Computed values

At the DD-PBE0 on HSE06 geometries level, Be on Ga's site next to Fe on Ga's site in wurtzite GaN (P63mc) (charge 0, spin 3, about C1 symmetry, nucleus: Ga with 4 N at 1.94 to 1.96 Å, 3.22 Å from the atom with the most spin) (remark: a state with opposed spins is lower; not HSE06's ground state) shows an e²qQ/h for ⁶⁹Ga of 2.15 MHz and a Voronoi spin population of the atom of 0.010 electrons.
At the DFT-r2SCAN level, F on O's site next to N on O's site in rutile SnO2 (P42/mnm) (charge 0, C2v symmetry, local vibrational mode: the 3rd highest of 3, in a phonon gap) (remark: its lab check passed, but had no case like this) shows a harmonic wavenumber ν̃ of 426 cm⁻¹.
According to DFT-r2SCAN, a near-interfacial C_i defect in the Al₂O₃-on-4H-SiC(0001) structure (Al₂O₃/4H-SiC(0001̄) C-face interface 2, 0.5 Å into the amorphous Al₂O₃, neighbours 1 C, 3 Si at q = +2 and 2 Al, 1 C, 1 Si at q = -4) (remark: one site in one model; includes a wider rearrangement of the stack; involves a charge that breaks a bond of the interface's own; not converged with the cell's size; the same calculation in HSE06 missed its lab check) has a disproportionation energy U_eff for 2 D^q → D^(q+1) + D^(q−1), q = -1 of -0.95 eV and a disproportionation energy U_eff for 2 D^q → D^(q+1) + D^(q−1), q = -2 of 1.84 eV.
At the DFT-HSE06 level, a Si dangling bond (backed by three C) with B in place of the Si near the interface of SiO2 on the polar faces of 4H-SiC (model 3) (distance from interface 1 0.7 Å, within 4H-SiC, (0001) Si-face in contact with SiO₂) (remark: one site in one model) shows a total spin magnetic moment (q = 0) of 0.00 μ_B, a shortest bond length of the B atom, to C, charge state 0 of 1.631 Å and a q_IAO(B), charge state 0 of 0.23 e.
According to DFT-HSE06, a Zr atom (bonded to 6 O at 2.02 to 2.24 Å; 2.1 Å from the defect's centre; 0.8 Å into the amorphous ZrO2 from the interface) at an O vacancy (charge +2; 1.9 Å into the amorphous ZrO2 from the interface) in a stack of amorphous ZrO2 on amorphous Al2O3 (remark: one small model of the interface; includes a wider rearrangement of the stack; atoms move off their sites; the defect has rebonded away from its first site) has a ground-state IAO charge of Zr of 1.69 e.
At the DFT-PBEsol level, layered hexagonal (held flat) ZnO with Ca on 8.33% of the cation sites (clamped to the wurtzite phase's (0001) plane at +1% biaxial strain, one quasi-random Zn44Ca4O48 cell) (remark: not checked against measurements) shows a unit-cell edge length a of 3.305 Å and a unit-cell edge c of 4.827 Å.
At the rev-vdW-DF2 level, the SiH₄* + I* → SiH₃* + HI* step on Si-terminated MoSi₂(112) (tetragonal phase) at 5.6 nm⁻² I precoverage (slab area 1.24 × 10⁻¹⁴ cm² per cell) (remark: the surface itself rearranges; the search may have missed a lower arrangement of the layer) shows a breaking Si-H bond distance at the TS of 1.74 Å, a length of the forming H-I bond in the transition state of 2.12 Å, an absolute value of the transition-state imaginary frequency, frozen slab of 603 cm⁻¹, a total net Bader charge of the adsorbed species in the TS geometry of -0.29 e and a zero-point energy correction to the forward activation energy of -0.09 eV.
At the DFT-r2SCAN level, an In atom (bonded to 6 O at 2.11 to 2.38 Å) in amorphous ternary oxide containing indium and gallium in a mole ratio of 2 to 1 (non-defective cell, melt-quench realization 7) (remark: such values missed their lab check, which had only other elements; a learned potential made the glass) shows a ¹¹⁵In quadrupolar coupling constant C_Q of 276 MHz and a ηQ of 0.20.
According to DFT-PBEsol, the band of the antisymmetric Si-C stretch of CH3 bonded to Si (mixed with the rock of CH3 bonded to Si; one mode per cell) at the reacting site after the step O-H* + SiMe3(NMe2) → O-SiMe3* + HNMe2 on β-Si₃N₄(0001) covered with OH (6.0 nm⁻²) and NH (6.0 nm⁻²) (computational cell 1.5 nm² in area) (remark: not checked against measurements; the product may have lower forms) has an IIR per cell (E ⊥ surface) of 0.1 km/mol.
At the ωB97M-V/SMD//B3LYP-D4 level, the first transition state in the aqueous cleavage of the Si-N bond of Si(CH3)(OH)2-NHSiH3 (a cluster model of SiCN) by HF2⁻ with NH4⁺ (3 further explicit waters, etchant at 1 mol/L, its parts already together, associative path; at this point: Si-F forms) shows a Si-N WBO (bond to leaving group) of 0.72, a net atomic charge of the silicon centre from intrinsic atomic orbitals of 1.75 e, an IAO charge q(N) of the leaving atom of -1.16 e and a Wiberg bond index (WBI) for the incipient Si–F bond of 0.21.
According to PBEsol ΔSCF on r2SCAN+rVV10 geometries, a surface Ti atom (bonded to 4 O, and to O of the adsorbate; 1.5 Å below the adsorbate-free surface's top heavy atom) beside the adsorbed product of the step OH* + AcOH → OAc* + H2O on OH-terminated anatase TiO₂(001) (4.7 terminal OH nm⁻²) (surface coverage 0.78 nm⁻²) (remark: the real surface's full reconstruction is left out; its calibration, in a metal, may not carry over; the product may have lower forms; less sure for a transition metal in a compound) has a Ti 2p3/2 BE (vs. E_vac of the adsorbate-free surface, one-point calibration to experiment) of 462.89 eV.
At the r2SCAN+rVV10 level, wurtzite ZnO with Na on 25% of the cation sites and In on 25% of the cation sites (stress-free, one quasi-random Zn24Na12In12O48 cell, lowest unconstrained path found for polarization reversal in 48 formula units) shows a VTS per cation of 25.26 Å3, a c/a ratio in the transition-state geometry of 1.269 and a calculated band gap (at the transition state) of 0.47 eV.